The (001) surface plane of RuW₂Se₄ in P1̄ (film thickness 13.4 Å) was studied in PBEsol, where its specific surface energy equals 0.29 J m-2.